First-principles data

a-SiO2 (4.1 OH/nm²), reaction C2F3O2* + H* → CF3COOH at a full inhibitor layer of CF3COOH (bound by CF3COOH + OH* → C2O2F3* + H2O; 3.4 per nm²), 1.45 nm² surface unit cell by r2SCAN+rVV10 (remark: this method missed its lab check on layers' densities and losses; a lower path may exist; one patch of a glass that a learned potential made; the products lie above the transition state; the slab has a lower form) -> activation barrier 0.63 eV
otherwise Br-covered Si(001)-2×1, reaction SiH3CH3(g) → SiH2CH3* + H* (dissociative adsorption) at the two atoms of one dimer (bare Si and bare Si), 2.36 nm² cell by rev-vdW-DF2//r2SCAN+rVV10 (remark: r2SCAN+rVV10 missed its lab check on barriers) -> activation barrier (from the adsorbed state) 0.32 eV, transition-state energy (relative to the separated reactants) -0.39 eV, reverse barrier 1.83 eV